Within r²SCAN+rVV10, the reaction Ge-Se + H2S → Ge-SH + H-Se of one molecule with one Ge-Se bond in amorphous-phase GeSe₂ (at one 2.36 Å bond picked as typical, with the attacked Ge bonded to 4 Se, and the leaving Se to 2 Ge at an angle of 102° to the bond) (remark: this method missed its lab check on reaction energies; a learned potential made the glass) is found to have a reaction energy (from the free gas and the empty glass, negative if favourable) of 0.58 eV.
Within rev-vdW-DF2//r²SCAN+rVV10, AlN(101̄0) whose top Al and N atoms carry one OH and one H respectively, after Br has displaced 1.1 OH per nm² (0.93 nm² cell) (remark: the starting surface has a lower form) is found to have a shift of the vacuum level from the unmodified surface (against the potential deep in the slab) of 0.34 eV.
A random distribution of F on the Rh sublattice of RhAl in Pm3̄m (6.1 per 100 lattice sites, or 12% of the Rh sites) was studied in r²SCAN on PBEsol geometries (remark: many defects may have changed form on relaxing), where its density of states at the Fermi level equals 0.20 states/(eV atom).
An O atom (bonded to 1 Ga and 3 Zn; 3.91 Å from the defect) at an O vacancy holding one H (charge -1; as H on metal; the missing O was bonded to 2 Ga and 1 Zn; nearest metals Ga at 1.4 Å, Ga at 2.0 Å, Zn at 2.0 Å, Ga at 3.3 Å and Ga at 3.5 Å) in amorphous Ga-Zn oxide (Ga:Zn = 1:1) was studied in HSE06 on r²SCAN geometries (remark: such values missed their lab check; a learned potential made the glass; metals trap two of the electrons; includes a lasting rearrangement of the glass), where its quadrupole coupling C_Q of ¹⁷O equals -3.14 MHz.
The reaction La(dmae)3* → La vacancy + La(dmae)3(g) (dmae = 2-dimethylaminoethoxide) at a top La atom (originally bonded to 9 F) on LaF₃(0001) (1.33 nm² cell) was studied in RPBE//r²SCAN+rVV10 (remark: not checked against measurements; a state may be metastable; crowded by its periodic images), where its desorption energy of the etch product equals 1.25 eV.
Within PBEsol ΔSCF on r²SCAN+rVV10 geometries, a C atom (in C9H17N2Zr; bonded to 3 H and N; one of 4 alike) of the adsorbed product of the step O-H* + ZrCp(NMe2)3 → O-Zr(C5H5)(NMe2)2* + HNMe2 on hydroxylated α-Al2O3(0001), with 5.1 terminal OH and 5.1 bridging OH per nm² (coverage 0.73 per nm²) (remark: its lab check passed, but had no case like this; the product may have lower forms) is found to have a core-level C 1s binding energy (from the vacuum level of the adsorbate-free surface, calibrated to one measured line) of 291.58 eV.
An In atom (bonded to 6 O; 3.62 Å from the defect) at an O vacancy (charge +2; the missing O was bonded to 2 In and 2 Zn; nearest metals Zn at 2.1 Å, In at 2.3 Å, Zn at 2.5 Å, In at 3.0 Å and In at 3.6 Å) in indium zinc oxide (amorphous, 1 In per 1 Zn) was studied in r²SCAN (remark: not checked against measurements; a learned potential made the glass; includes a lasting rearrangement of the glass; without the cell's charged background, about 0.2 eV higher per unit of positive charge; with the core hole its sign may differ), where its initial-state In 1s binding-energy shift (relative to its element's mean in the defect-free film) equals -0.28 eV and its initial-state In 1s binding-energy shift (relative to the same atom without the defect) equals -0.26 eV.
Within DD-PBE0 on HSE06 geometries, the Sn(La) defect in A-type La₂O₃ (charge -2, spin 1/2, about C1 symmetry, nucleus: O with 4 La at 2.34 to 2.58 Å, 3.46 Å from the atom with the most spin) (remark: this charge is never the stable one) is found to have an isotropic ¹⁷O hyperfine coupling a of -11.0 MHz, an axial ¹⁷O hyperfine coupling b (A∥ = a + 2b) of -4.40 MHz, a quadrupole coupling eQVzz/h of ¹⁷O of -1.13 MHz and a net spin on the atom (in its Voronoi cell) of 0.057 electrons.
amorphous In-Ga-Zn oxide (In:Ga:Zn = 1:3:6) (defect-free, quenched sample 6) was studied in LAK ΔSCF on r²SCAN geometries (remark: such values missed their lab check; a learned potential made the glass), where its change in the mean binding-energy difference O 1s less In 3d (relative to crystalline In2O3) equals 0.11 eV, its change in the mean binding-energy difference O 1s less Ga 2p (relative to crystalline β-Ga2O3) equals -0.17 eV and its change in the mean binding-energy difference O 1s less Zn 2p (relative to crystalline ZnO) equals -0.24 eV.
ZnTe (F-43m) with Na on 1.56% of the Zn sites (2.8×10²⁰ cm⁻³) (periodic array of neutral dopants, at the undoped r2SCAN+rVV10 lattice) was studied in r²SCAN (remark: the same calculation in HSE06 missed its lab check), where its change from spin-orbit coupling in the optical effective mass (undoped host with as many holes in rigid bands) equals 6 %.
An In atom (bonded to 6 O; to 5 O without the defect; 3.72 Å from the defect) at an O vacancy (charge +2; the missing O was bonded to 4 Zn; nearest metals Zn at 2.5 Å, Zn at 2.6 Å, Zn at 2.6 Å, Zn at 2.9 Å and Zn at 3.0 Å) in amorphous In-Ga-Zn oxide (In:Ga:Zn = 5:1:6) was studied in r²SCAN (remark: not checked against measurements; a learned potential made the glass; without the cell's charged background, about 0.2 eV higher per unit of positive charge; with the core hole its sign may differ), where its initial-state In 1s binding-energy shift (relative to its element's mean in the defect-free film) equals -0.20 eV and its initial-state In 1s binding-energy shift (relative to the same atom without the defect) equals -0.05 eV.
Within r²SCAN+rVV10, a gallium dangling bond back-bonded to three nitrogen atoms near the interface of SiO₂ on polar GaN faces (0.7 Å into the GaN from interface 1, the Ga face, (0001), of GaN against SiO2, total charge 0, reaction: among the atoms of Ga-F + H2O, a step that breaks Ga-O, Ga-F and O-H and forms Ga-O, Ga-O and F-H) (remark: one path at one site in one model; an end point may not be fully relaxed; may include a change elsewhere in the stack; the path dips below its end; not checked against measurements) is found to have an energy of the final state relative to the neutral passivated site alone and H2O in the gas of -0.45 eV.
Within r²SCAN-D4 on a saddle from the learned potential OrbMol-v2, the protolytic ligand substitution of NbI₅(g) with HN(CH₃)₂(g) that produces Nb(N(CH₃)₂)I4(g) and releases HI(g) (remark: not checked against measurements; DFT didn't confirm this saddle) is found to have a transition-state electronic energy relative to the separated reactants (singlet path, step 1 of 2) of -3.6 kJ/mol.
the first transition state in the aqueous oxidation of the Si-H bond of Si(SiH3)(OH)2-H (a cluster model of silicon) by H2O2 with NH3 (3 further explicit waters, etchant at 1 mol/L, its parts already together, multistep oxidation; at this point: Si-O forms) was studied in B3LYP-D4/C-PCM, where its Si-H distance (bond to the leaving group) equals 1.506 Å, its magnitude of the imaginary frequency equals 100 cm-1, its Si-O distance (forming bond) equals 2.340 Å and its angle between the forming bond and the bond to the leaving group equals 176 degrees.
Within r²SCAN, an added boron atom in amorphous Ta₃₆Si₁₄N₅₀ (in one cell, at the most stable site, with nearby atoms Ta 2.15, Ta 2.16, Ta 2.17, Ta 2.17, Ta 2.21, Ta 2.22 Å away, without zero-point energy) (remark: not checked against measurements; the glass itself settled at a site, which makes this unsure; a most stable site has a host atom moved to another place, and a lower one may have been missed; a learned potential made the glass) is found to have a solution energy at the most stable site (per atom, from α-rhombohedral B) of -0.59 eV.
Within rev-vdW-DF2, Ir in place of one Al atom in the top plane of the Al/Ir-terminated IrAl(110) surface (remark: this method missed its lab check on pure metals) is found to have a substitution energy (Ir taken from solid Ir, Al returned to solid Al) of 3.03 eV and a segregation energy (from the like site 4.4 Å deep, negative if this site is favored) of -0.98 eV.